{"formula": "cinnabar (HgS)", "sg": "P3221", "case": "-1.6% biaxial strain in the (11-20) plane", "xc": "mTASK", "calculated smallest valence-to-conduction band gap at the same k-point [eV]": 2.413, "observed": "unstrained HgS (hexagonal, P3121): band gap 2.0 eV (300 K)"}